At the r²SCAN+rVV10 level, KCe2S6 in Immm shows a plasma frequency of 0.65 eV, a rms Fermi velocity of 0.90 ×10⁵ m/s, a resistivity times mean free path of 108 ×10⁻¹⁶ Ω m², a lowest plasma frequency of 0.06 eV, a highest plasma frequency of 1.13 eV and a resistivity times mean free path along best axis of 36.3 ×10⁻¹⁶ Ω m².

At the r2SCAN level, Au8Zn2Al in C2/m shows a plasma frequency of 6.60 eV, a rms Fermi velocity of 10.1 ×10⁵ m/s, a resistivity times mean free path of 12.2 ×10⁻¹⁶ Ω m², a lowest plasma frequency of 5.97 eV, a highest plasma frequency of 7.17 eV and a resistivity times mean free path along best axis of 10.7 ×10⁻¹⁶ Ω m².

According to r²SCAN+U, perovskite EuNiO3 in Pnma has a plasma frequency of 2.16 eV, a rms Fermi velocity of 3.34 ×10⁵ m/s, a resistivity times mean free path of 38.1 ×10⁻¹⁶ Ω m², a lowest plasma frequency of 1.92 eV, a highest plasma frequency of 2.39 eV and a resistivity times mean free path along best axis of 32.6 ×10⁻¹⁶ Ω m².

According to r²SCAN+rVV10, BaPd2SnBi in P21/m has a plasma frequency of 3.83 eV, a rms Fermi velocity of 5.87 ×10⁵ m/s, a resistivity times mean free path of 21.3 ×10⁻¹⁶ Ω m², a lowest plasma frequency of 2.50 eV, a highest plasma frequency of 4.48 eV and a resistivity times mean free path along best axis of 15.7 ×10⁻¹⁶ Ω m².

According to r2SCAN, Sm2Rh3Ge in R-3m has a plasma frequency of 4.47 eV, a rms Fermi velocity of 5.16 ×10⁵ m/s, a resistivity times mean free path of 13.3 ×10⁻¹⁶ Ω m², a lowest plasma frequency of 3.75 eV, a highest plasma frequency of 5.65 eV and a resistivity times mean free path along best axis of 8.81 ×10⁻¹⁶ Ω m².

According to r2SCAN, SrPd7Sb2P2 in C2/m has a plasma frequency of 4.30 eV, a rms Fermi velocity of 5.57 ×10⁵ m/s, a resistivity times mean free path of 15.3 ×10⁻¹⁶ Ω m², a lowest plasma frequency of 3.24 eV, a highest plasma frequency of 4.74 eV and a resistivity times mean free path along best axis of 12.5 ×10⁻¹⁶ Ω m².

According to r2SCAN, Ca2Pd7In12 in P-6 has a plasma frequency of 3.89 eV, a rms Fermi velocity of 5.79 ×10⁵ m/s, a resistivity times mean free path of 21.2 ×10⁻¹⁶ Ω m², a lowest plasma frequency of 2.69 eV, a highest plasma frequency of 5.56 eV and a resistivity times mean free path along best axis of 11.3 ×10⁻¹⁶ Ω m².

According to r2SCAN, Pd8SnSb2 in C2/m has a plasma frequency of 4.70 eV, a rms Fermi velocity of 6.22 ×10⁵ m/s, a resistivity times mean free path of 14.6 ×10⁻¹⁶ Ω m², a lowest plasma frequency of 4.05 eV, a highest plasma frequency of 5.08 eV and a resistivity times mean free path along best axis of 12.9 ×10⁻¹⁶ Ω m².

At the r2SCAN level, LaTiSi in P4/nmm shows a plasma frequency of 1.88 eV, a rms Fermi velocity of 2.55 ×10⁵ m/s, a resistivity times mean free path of 38.3 ×10⁻¹⁶ Ω m², a lowest plasma frequency of 1.74 eV, a highest plasma frequency of 2.13 eV and a resistivity times mean free path along best axis of 29.4 ×10⁻¹⁶ Ω m².

At the r2SCAN level, TiPtAl in P63/mmc shows a plasma frequency of 3.12 eV, a rms Fermi velocity of 3.99 ×10⁵ m/s, a resistivity times mean free path of 21.6 ×10⁻¹⁶ Ω m², a lowest plasma frequency of 3.03 eV, a highest plasma frequency of 3.30 eV and a resistivity times mean free path along best axis of 19.3 ×10⁻¹⁶ Ω m².

At the r2SCAN level, Fr2Rh3O4 in Fmmm shows a plasma frequency of 2.79 eV, a rms Fermi velocity of 5.15 ×10⁵ m/s, a resistivity times mean free path of 33.0 ×10⁻¹⁶ Ω m², a lowest plasma frequency of 0.03 eV, a highest plasma frequency of 3.43 eV and a resistivity times mean free path along best axis of 21.8 ×10⁻¹⁶ Ω m².

According to r2SCAN, Mg5AgIn in P4/mmm has a plasma frequency of 7.11 eV, a rms Fermi velocity of 11.5 ×10⁵ m/s, a resistivity times mean free path of 11.6 ×10⁻¹⁶ Ω m², a lowest plasma frequency of 7.03 eV, a highest plasma frequency of 7.15 eV and a resistivity times mean free path along best axis of 11.3 ×10⁻¹⁶ Ω m².

At the r2SCAN level, Ba2Sr6Mg in P-6m2 shows a plasma frequency of 1.47 eV, a rms Fermi velocity of 2.84 ×10⁵ m/s, a resistivity times mean free path of 77.8 ×10⁻¹⁶ Ω m², a lowest plasma frequency of 0.23 eV, a highest plasma frequency of 1.79 eV and a resistivity times mean free path along best axis of 52.9 ×10⁻¹⁶ Ω m².

According to r2SCAN, ZrAgAu in P-6m2 has a plasma frequency of 5.28 eV, a rms Fermi velocity of 5.56 ×10⁵ m/s, a resistivity times mean free path of 10.4 ×10⁻¹⁶ Ω m², a lowest plasma frequency of 4.83 eV, a highest plasma frequency of 6.08 eV and a resistivity times mean free path along best axis of 7.95 ×10⁻¹⁶ Ω m².

According to r2SCAN, Ca2Mg5Au3 in Cmc21 has a plasma frequency of 3.95 eV, a rms Fermi velocity of 5.49 ×10⁵ m/s, a resistivity times mean free path of 18.4 ×10⁻¹⁶ Ω m², a lowest plasma frequency of 3.37 eV, a highest plasma frequency of 4.83 eV and a resistivity times mean free path along best axis of 13.0 ×10⁻¹⁶ Ω m².

According to r2SCAN, CuAg2Zn in P4mm has a plasma frequency of 8.66 eV, a rms Fermi velocity of 12.7 ×10⁵ m/s, a resistivity times mean free path of 8.49 ×10⁻¹⁶ Ω m², a lowest plasma frequency of 8.24 eV, a highest plasma frequency of 8.87 eV and a resistivity times mean free path along best axis of 7.98 ×10⁻¹⁶ Ω m².

At the r2SCAN level, La2Rh3SnGe4 in P-4m2 shows a plasma frequency of 3.95 eV, a rms Fermi velocity of 5.37 ×10⁵ m/s, a resistivity times mean free path of 17.8 ×10⁻¹⁶ Ω m², a lowest plasma frequency of 1.79 eV, a highest plasma frequency of 4.68 eV and a resistivity times mean free path along best axis of 12.9 ×10⁻¹⁶ Ω m².

At the r²SCAN+rVV10 level, Ba2AlS4 in P21/m shows a plasma frequency of 2.93 eV, a rms Fermi velocity of 10.4 ×10⁵ m/s, a resistivity times mean free path of 59.6 ×10⁻¹⁶ Ω m², a lowest plasma frequency of 0.07 eV, a highest plasma frequency of 5.07 eV and a resistivity times mean free path along best axis of 19.9 ×10⁻¹⁶ Ω m².

At the r2SCAN level, Zn3Al2 in R-3m shows a plasma frequency of 9.90 eV, a rms Fermi velocity of 14.0 ×10⁵ m/s, a resistivity times mean free path of 7.47 ×10⁻¹⁶ Ω m², a lowest plasma frequency of 9.59 eV, a highest plasma frequency of 10.49 eV and a resistivity times mean free path along best axis of 6.97 ×10⁻¹⁶ Ω m².

According to r2SCAN, HfZrC in C2/m has a plasma frequency of 3.85 eV, a rms Fermi velocity of 4.05 ×10⁵ m/s, a resistivity times mean free path of 14.6 ×10⁻¹⁶ Ω m², a lowest plasma frequency of 3.11 eV, a highest plasma frequency of 4.24 eV and a resistivity times mean free path along best axis of 12.4 ×10⁻¹⁶ Ω m².

At the r2SCAN level, Hf3VMn8 in Cm shows a plasma frequency of 1.95 eV, a rms Fermi velocity of 1.92 ×10⁵ m/s, a resistivity times mean free path of 26.6 ×10⁻¹⁶ Ω m², a lowest plasma frequency of 1.62 eV, a highest plasma frequency of 2.23 eV and a resistivity times mean free path along best axis of 20.7 ×10⁻¹⁶ Ω m².

At the r²SCAN+rVV10 level, RaEuAgS3 in C2/m shows a plasma frequency of 0.84 eV, a rms Fermi velocity of 0.96 ×10⁵ m/s, a resistivity times mean free path of 74.2 ×10⁻¹⁶ Ω m², a lowest plasma frequency of 0.63 eV, a highest plasma frequency of 0.98 eV and a resistivity times mean free path along best axis of 57.3 ×10⁻¹⁶ Ω m².

At the r2SCAN level, MgPd2 in Pnma shows a plasma frequency of 4.54 eV, a rms Fermi velocity of 7.67 ×10⁵ m/s, a resistivity times mean free path of 19.0 ×10⁻¹⁶ Ω m², a lowest plasma frequency of 3.62 eV, a highest plasma frequency of 4.98 eV and a resistivity times mean free path along best axis of 15.4 ×10⁻¹⁶ Ω m².

At the r2SCAN level, Y2CuIn8 in P4/mmm shows a plasma frequency of 4.85 eV, a rms Fermi velocity of 7.53 ×10⁵ m/s, a resistivity times mean free path of 17.1 ×10⁻¹⁶ Ω m², a lowest plasma frequency of 4.13 eV, a highest plasma frequency of 5.17 eV and a resistivity times mean free path along best axis of 15.6 ×10⁻¹⁶ Ω m².

At the r2SCAN level, Zn2Ga8Al in C2/m shows a plasma frequency of 6.32 eV, a rms Fermi velocity of 9.58 ×10⁵ m/s, a resistivity times mean free path of 12.6 ×10⁻¹⁶ Ω m², a lowest plasma frequency of 5.16 eV, a highest plasma frequency of 7.85 eV and a resistivity times mean free path along best axis of 8.67 ×10⁻¹⁶ Ω m².

According to r2SCAN, Ba3Mg4Sn4 in Immm has a plasma frequency of 1.04 eV, a rms Fermi velocity of 3.28 ×10⁵ m/s, a resistivity times mean free path of 175 ×10⁻¹⁶ Ω m², a lowest plasma frequency of 0.54 eV, a highest plasma frequency of 1.48 eV and a resistivity times mean free path along best axis of 96.9 ×10⁻¹⁶ Ω m².

According to r2SCAN, TiNbWZn in P4mm has a plasma frequency of 3.90 eV, a rms Fermi velocity of 3.28 ×10⁵ m/s, a resistivity times mean free path of 11.4 ×10⁻¹⁶ Ω m², a lowest plasma frequency of 3.57 eV, a highest plasma frequency of 4.06 eV and a resistivity times mean free path along best axis of 10.2 ×10⁻¹⁶ Ω m².

According to r2SCAN, NbMnB in P-62m has a plasma frequency of 2.25 eV, a rms Fermi velocity of 2.37 ×10⁵ m/s, a resistivity times mean free path of 25.0 ×10⁻¹⁶ Ω m², a lowest plasma frequency of 1.95 eV, a highest plasma frequency of 2.76 eV and a resistivity times mean free path along best axis of 15.8 ×10⁻¹⁶ Ω m².

At the r2SCAN level, In5Te in Cm shows a plasma frequency of 5.13 eV, a rms Fermi velocity of 8.53 ×10⁵ m/s, a resistivity times mean free path of 17.2 ×10⁻¹⁶ Ω m², a lowest plasma frequency of 4.07 eV, a highest plasma frequency of 5.60 eV and a resistivity times mean free path along best axis of 14.3 ×10⁻¹⁶ Ω m².

At the r2SCAN level, Pr2Fe17N3 in R-3m shows a plasma frequency of 1.89 eV, a rms Fermi velocity of 2.27 ×10⁵ m/s, a resistivity times mean free path of 34.8 ×10⁻¹⁶ Ω m², a lowest plasma frequency of 1.73 eV, a highest plasma frequency of 2.18 eV and a resistivity times mean free path along best axis of 28.1 ×10⁻¹⁶ Ω m².

According to r2SCAN, Eu2Co2GeC in Immm has a plasma frequency of 1.70 eV, a rms Fermi velocity of 1.68 ×10⁵ m/s, a resistivity times mean free path of 36.0 ×10⁻¹⁶ Ω m², a lowest plasma frequency of 0.70 eV, a highest plasma frequency of 2.59 eV and a resistivity times mean free path along best axis of 18.0 ×10⁻¹⁶ Ω m².

According to r2SCAN, Zr6CuAl in I4/mmm has a plasma frequency of 3.72 eV, a rms Fermi velocity of 3.37 ×10⁵ m/s, a resistivity times mean free path of 12.9 ×10⁻¹⁶ Ω m², a lowest plasma frequency of 2.64 eV, a highest plasma frequency of 4.15 eV and a resistivity times mean free path along best axis of 10.2 ×10⁻¹⁶ Ω m².